Calculated properties

PET-OMat-S (machine-learned potential) gives the Cd5SeTe4 (010) surface (Imm2, No. 44) (11.3 Å film) a surface energy σ of 0.21 J m⁻².
r2SCAN+D3(BJ)-ATM gives the AlCa2F8 (100) surface (C2/m, No. 12) (4.4 Å film) a surface energy σ of 0.78 J m⁻².
DFT (PBEsol) gives the In2Pd4ZrHf (11-20) surface (P-6m2, No. 187) (11.2 Å film) a surface energy σ of 1.61 J m⁻².
PET-MAD-S 1.6 (machine-learned potential) predicts that the (100) surface of CsCuSe (Cmcm) (10.9 Å film) has a surface energy σ of 0.30 J m⁻².
SCAN predicts that the Al2Ag2SSe3 (100) surface (C2, No. 5) (16.3 Å film) (remark: doubtful: it includes the strain energy of another functional's geometry) has a surface energy σ of 0.77 J m⁻².
DFT (PBEsol) gives the CrAgTe2 (11-20) surface (R-3m, No. 166) (3.9 Å film) a surface energy σ of 0.40 J m⁻².
r2SCAN meta-GGA predicts that the Ni2HfSi2 (100) surface (I4/mmm, No. 139) (3.7 Å film) has a surface energy σ of 2.23 J m⁻².
optPBE-vdW predicts that the (11-20) surface of SrGa5 (P6/mmm) (11.4 Å film) (remark: doubtful: it includes the strain energy of another functional's geometry) has a surface energy σ of 0.69 J m⁻².